Formula; Space group; System; Theory; Remark; Result
ZnSnBi2; I-42d; +1.5% uniaxial strain along [001]; HISS; -; calculated bandgap 0.00 eV
Pb1 S1 Se1 Sn1; #160; (0001) biaxial strain, ε = +1.6%; PBE0-1/3; -; "energy relative to the unstrained structure 0.611 meV per atom; ⟨σ_∥⟩ (tension positive) 1.221 GPa"
Al1 Cu1 Pt2; #47; -; AM05; -; "DOS near E_F (about ±0.2 eV) 0.239 states/eV per atom; average electron speed at the Fermi level 8.435 10⁵ m/s"
Cu3 O5 Sr2; #65; -; PBEsol; without LO-TO splitting; highest phonon wavenumber at q = 0 (without LO–TO splitting) 573 cm^-1
tetragonal YNbO4; -; [001] axis strained uniaxially by -0.75%; r2SCAN; -; mean transverse strain ε_trans 0.137 %
Cd1 Cu2 S2 Se2 Ti1; #42; -; PET-OMat-S (machine-learned potential); -; formation energy -0.64 eV per atom
W2IrPt; Cmmm; -; BLYP; -; "DOS near E_F (about ±0.2 eV) 0.706 states/eV per atom; average electron speed at the Fermi level 4.253 10⁵ m/s"
Zn4S3Te; Cm; -; N12; doubtful; harmonic average of the effective mass of holes over crystal directions 0.368 m_e